At the r²SCAN level, CsNa2InCl6 [R3] (remark: without LO-TO splitting) shows an ω_max(Γ) of 271 cm^-1.